PBE predicts that Ti5SnS4 (space group R-3m) has a total magnetic moment per atom of 0.00 μ_B/atom. r²SCAN+U predicts that TbMnWO6 (space group P21/c) (remark: 4f moments left out) has a total magnetic moment per atom of 0.44 μ_B/atom. r2SCAN predicts that Ti3CuO (space group Cmcm) has a total magnetic moment per atom of 0.00 μ_B/atom. PBE predicts that Ti5ZnIn3 (space group P63/mcm) has a total magnetic moment per atom of 0.00 μ_B/atom.